First-principles data

crystal	space group	theory	result	lab value
HoPt2In	P63/mmc, hexagonal	DFT-r2SCAN	dω/dP of the highest-frequency phonon 2.9 cm-1/GPa; Grüneisen constant of the highest-frequency vibration 2.23; lowest mode Grüneisen constant from 50 cm-1 upwards 1.2; incompressibility 137 GPa	-
KBi2	Fd-3m, cubic	r2SCAN+rVV10	dω/dP of the highest-frequency phonon 4.5 cm-1/GPa; Grüneisen constant of the highest-frequency vibration 1.60; lowest mode Grüneisen constant from 50 cm-1 upwards 1.6; incompressibility 35 GPa	-
BiInSe3	R3m, rhombohedral	r2SCAN+rVV10	dω/dP of the highest-frequency phonon 2.7 cm-1/GPa; Grüneisen constant of the highest-frequency vibration 0.43; lowest mode Grüneisen constant from 50 cm-1 upwards 0.24; incompressibility 31 GPa	-
hexagonal antiperovskite Ba3BiN	-	r2SCAN+rVV10	dω/dP of the highest-frequency phonon 8.5 cm-1/GPa; Grüneisen constant of the highest-frequency vibration 0.55; lowest mode Grüneisen constant from 50 cm-1 upwards 0.4; incompressibility 29 GPa	-
ordered Mg0.8Zn0.2Se	R3m, rhombohedral	r2SCAN+rVV10	dω/dP of the highest-frequency phonon 7.2 cm-1/GPa; Grüneisen constant of the highest-frequency vibration 1.13; lowest mode Grüneisen constant from 50 cm-1 upwards -2.0; incompressibility 53 GPa	-
RbLiCl2	Cmcm	r2SCAN+rVV10	dω/dP of the highest-frequency phonon 19.1 cm-1/GPa; Grüneisen constant of the highest-frequency vibration 1.08; lowest mode Grüneisen constant from 50 cm-1 upwards 0.7; incompressibility 22 GPa	-
AgZnF4	P21/c	DFT-r2SCAN	dω/dP of the highest-frequency phonon 6.2 cm-1/GPa; Grüneisen constant of the highest-frequency vibration 1.01; incompressibility 82 GPa	-
B20 cobalt monogermanide	-	DFT-r2SCAN	dω/dP of the highest-frequency phonon 2.6 cm-1/GPa; Grüneisen constant of the highest-frequency vibration 1.33; lowest mode Grüneisen constant from 50 cm-1 upwards 0.79; incompressibility 153 GPa	-
perovskite-type TmRh3B	-	DFT-r2SCAN	dω/dP of the highest-frequency phonon 5.9 cm-1/GPa; Grüneisen constant of the highest-frequency vibration 2.23; lowest mode Grüneisen constant from 50 cm-1 upwards 1.5; incompressibility 203 GPa	-
α-titanium	-	DFT-r2SCAN	dω/dP of the highest-frequency phonon 5.7 cm-1/GPa; Grüneisen constant of the highest-frequency vibration 4.00; lowest mode Grüneisen constant from 50 cm-1 upwards -0.1; incompressibility 117 GPa	bulk modulus = 110 GPa (polycrystal, 99.0% Ti, annealed bar)
Ti3Ge	I-4, tetragonal	DFT-r2SCAN	dω/dP of the highest-frequency phonon 3.9 cm-1/GPa; Grüneisen constant of the highest-frequency vibration 1.61; lowest mode Grüneisen constant from 50 cm-1 upwards -0.1; incompressibility 127 GPa	-
antiperovskite Y3InC	-	DFT-r2SCAN	dω/dP of the highest-frequency phonon 3.6 cm-1/GPa; Grüneisen constant of the highest-frequency vibration 0.90; lowest mode Grüneisen constant from 50 cm-1 upwards 0.0; incompressibility 83 GPa	-
potarite (PdHg)	P4/mmm, tetragonal	DFT-r2SCAN	dω/dP of the highest-frequency phonon 3.6 cm-1/GPa; Grüneisen constant of the highest-frequency vibration 3.00; lowest mode Grüneisen constant from 50 cm-1 upwards 3.0; incompressibility 129 GPa	-
Ti3SnO8	P2, monoclinic	DFT-r2SCAN	dω/dP of the highest-frequency phonon 4.3 cm-1/GPa; Grüneisen constant of the highest-frequency vibration 1.16; lowest mode Grüneisen constant from 50 cm-1 upwards -0.22; incompressibility 217 GPa	-
Y3Pt2Ga9	Immm, orthorhombic	DFT-r2SCAN	dω/dP of the highest-frequency phonon 4.3 cm-1/GPa; Grüneisen constant of the highest-frequency vibration 1.71; lowest mode Grüneisen constant from 50 cm-1 upwards 0.6; incompressibility 97 GPa	-
strontium oxyorthosilicate	P4/ncc, tetragonal	DFT-r2SCAN	dω/dP of the highest-frequency phonon 8.3 cm-1/GPa; Grüneisen constant of the highest-frequency vibration 0.50; incompressibility 59 GPa	-